Si0.5Ge0.5(100)-(2×1), with one Cl on each dimer atom, Si2H6 adsorbed, 1.22 nm² cell by optB88-vdW//r²SCAN+rVV10 (remark: not checked against measurements; a lower, reacted state exists; one random arrangement of the alloy) => molecular adsorption energy (negative if bound) -0.33 eV
bare Ru(0001) surface, diethyl sulfide adsorbed, 1.01 nm² supercell by RPBE//r²SCAN+rVV10 (remark: not checked against measurements) => molecular adsorption energy (negative if bound) -0.81 eV
amorphous TiO₂ surface bearing 4.1 OH groups per nm², (cyclopentadienyl)trimethoxohafnium adsorbed, 1.46 nm² supercell by r²SCAN+rVV10 (remark: not checked against measurements; one patch of a glass that a learned potential made) => molecular adsorption energy (negative if bound) -2.39 eV
TiN(100) (clean surface), bis(cyclopentadienyl)ruthenium adsorbed on a full inhibitor layer of aniline (bound by aniline → C6H6N* + ½ H2; 4.5 per nm²), 1.78 nm² supercell by optB88-vdW//r²SCAN+rVV10 (remark: not checked against measurements; its electronic state is in doubt) => molecular adsorption energy (negative if bound) -0.66 eV
(0001) surface of β-Si₃N₄ with 6.0 OH and 6.0 NH groups per square nanometre, bis(cyclopentadienyl)dihydridomolybdenum adsorbed, 1.50 nm² supercell by rev-vdW-DF2//r²SCAN+rVV10 (remark: not checked against measurements; the slab has a lower form) => molecular adsorption energy (negative if bound) -0.74 eV
amorphous Ta₂O₅ surface bearing 4.7 OH groups per nm², butanethiol adsorbed, 1.27 nm² supercell by r²SCAN+rVV10 (remark: not checked against measurements; one patch of a glass that a learned potential made; the slab has a lower form) => molecular adsorption energy (negative if bound) -1.26 eV
SiOCH, modeled as methylated amorphous SiO₂ with 2.8 Si-CH₃ and 1.4 OH per nm², PH3 adsorbed, 1.45 nm² supercell by ωB97M-V//r²SCAN+rVV10 (remark: not checked against measurements; one patch of a glass that a learned potential made; the slab may have a lower form) => molecular adsorption energy (negative if bound) -0.41 eV
bare Mo(110), bis(ethylcyclopentadienyl)ruthenium adsorbed, 1.12 nm² cell by rev-vdW-DF2//r²SCAN+rVV10 (remark: this method missed its lab check on desorption; the adsorbed molecule has a nearly broken bond) => molecular adsorption energy (negative if bound) -3.02 eV
amorphous Si₂N₂O substrate exposing 1.7 NH₂, 3.4 OH and 3.4 NH sites per square nanometer, tricarbonyl(trimethylenemethane)ruthenium adsorbed on a full inhibitor layer of (dimethylamino)trimethylsilane (bound by SiMe3(NMe2) + H* → SiC3H9* + C2H7N; 2.5 per nm²), 1.18 nm² supercell by rev-vdW-DF2//r²SCAN+rVV10 (remark: not checked against measurements; one patch of a glass that a learned potential made; the slab has a lower form) => molecular adsorption energy (negative if bound) -0.36 eV
amorphous Al₂O₃ surface bearing 7.2 OH groups per nm², bis(tert-butylimido)bis(dimethylamido)molybdenum adsorbed, 2.22 nm² supercell by r²SCAN+rVV10 (remark: not checked against measurements; includes a surface proton's move; one patch of a glass that a learned potential made; the slab has a lower form) => molecular adsorption energy (negative if bound) -1.76 eV
bare Cu(111) surface, RuO4 adsorbed on a full inhibitor layer of 2,2,6,6-tetramethyl-3,5-heptanedione (enol) (bound by Hthd → C11H19O2* + ½ H2; 1.3 per nm²), 1.48 nm² supercell by optB88-vdW//r²SCAN+rVV10 (remark: not checked against measurements; the inhibitors move aside, over an unknown barrier) => molecular adsorption energy (negative if bound) -3.22 eV
bare Co(0001) surface, MoCl5 adsorbed on a full inhibitor layer of acetylacetone (enol) (bound by Hacac → C5H7O2* + ½ H2; 2.7 per nm²), 1.47 nm² supercell by optB88-vdW//r²SCAN+rVV10 (remark: not checked against measurements; the adsorbed precursor is ionized, so this holds only at about one per cell; the inhibitors move aside, over an unknown barrier) => molecular adsorption energy (negative if bound) -1.70 eV
bare W(110) surface, tetrakis(ethylmethylamido)hafnium adsorbed on a full inhibitor layer of acetic acid (bound by AcOH → C2H3O2* + ½ H2; 7.4 per nm²), 1.48 nm² supercell by rev-vdW-DF2//r²SCAN+rVV10 (remark: not checked against measurements) => molecular adsorption energy (negative if bound) -0.57 eV
amorphous WO₃ slab with a surface OH density of 4.1 per nm², modeling the native oxide on tungsten, MoO2Br2 adsorbed, 1.46 nm² supercell by optB88-vdW//r²SCAN+rVV10 (remark: not checked against measurements; one patch of a glass that a learned potential made) => molecular adsorption energy (negative if bound) -0.83 eV
amorphous HfO₂ surface bearing 6.7 OH groups per nm², MoO2Cl2 adsorbed on a full inhibitor layer of acetic acid (bound by AcOH + OH* → C2H3O2* + H2O; 6.7 per nm²), 1.19 nm² supercell by ωB97M-V//r²SCAN+rVV10 (remark: not checked against measurements; one patch of a glass that a learned potential made) => molecular adsorption energy (negative if bound) -1.11 eV
amorphous MoO₃, OH coverage 4.1 nm⁻² (native MoOx model), bis(ethylcyclopentadienyl)ruthenium adsorbed, 1.46 nm² supercell by r²SCAN+rVV10 (remark: not checked against measurements; an electron probably moves on adsorption; its electronic state is in doubt; one patch of a glass that a learned potential made; the adsorbed molecule is an ion) => molecular adsorption energy (negative if bound) -1.49 eV